Calculated properties

monoclinic SnRuLa$_3$ in P2$_1$/m, #11, (010) surface, 10.9 Å film / HISS / calculated band gap 0.0 eV
monoclinic MoTi$_3$N$_2$ in C2/m, #12, (110) surface, 11.3 Å film / DFT-HSE06 / calculated band gap 0.0 eV
tetragonal AlCu$_2$BS$_4$ in I$\bar{4}$, #82, (100) surface, 10.1 Å film / DFT-HSE06 / calculated band gap 1.8 eV
TaFe3 in Pm-3m / OFR2 / calculated band gap 0.0 eV